Simulation summary

[r2SCAN on r2SCAN+rVV10 geometries] bare Rh(111), As atom (bonded to 3 Rh of the surface) of reacted AsH3 (split into As (on Rh) and 3 × H (on Rh)), coverage 1.01 per nm² (remark: other products may be lower): As Bader charge (ground state) = 0.26 e, final-state partial charge on As from Bader analysis, including the charge of the core hole = -0.07 e, change in adsorbate Bader electron population from the ground state to the core-hole state (overestimates electron transfer) = 1.33